Calculated properties

A sheet of ilmenite-type O3SnTi (thickness of 2 layers) was studied in DFT (LDA), where its electron affinity equals 3.50 eV.
Within PBEsol+DMFT, IrCo3Ni2 (P3m1) is found to have a largest lasting moment of a d shell in the paramagnet of 0.891 μB, a largest instantaneous moment of a d shell of 1.656 μB and a mass enhancement of the quasiparticles of 2.121.
a (110)-oriented cubic CaMgYZn surface (F-43m) (10.4 Å thick layer) was studied in hybrid DFT (HSE06), where its theoretical band gap equals 0.00 eV.
Within MACE-MPA-0 (machine-learned potential), Sc5SbSe5 (C2/m) is found to have an energy of formation of -1.54 eV/atom.